Simulation summary

| Crystal | Space group | System | Method | Remark | Formation energy relative to that of N's most stable site (extreme Au-rich limit, where a native defect costs no energy) [eV] | Formation energy relative to that of N's most stable site (extreme Al-rich limit, where a native defect costs no energy) [eV] | Formation energy relative to that of N's most stable site (chemical potentials midway between their two extremes) [eV] |
|---|---|---|---|---|---|---|---|
| monoclinic AuAl | P2<sub>1</sub>/m, no. 11 | rearranged defect that replaces one Au with N, unit cell angle β = 92° | GGA-PBEsol | not checked against measurements; a lower pair with a displaced host atom isn't counted | 0.00 | 0.00 | 0.00 |